Computed values

monoclinic AuNaSe₂Sr (P2/c) by DSH+SOC => computed direct band gap 3.866 eV
Zn3S2Se (I-4m2), -1% biaxial strain in the (100) plane by r²SCAN0 => computed direct band gap 3.959 eV
InAl2N3 (Imm2), +2.4% biaxial strain in the (001) plane by revPBE0 => computed direct band gap 3.683 eV
tetragonal BrCl₄IRb₂S (I4mm) by DD-r²SCANH => computed direct band gap 3.452 eV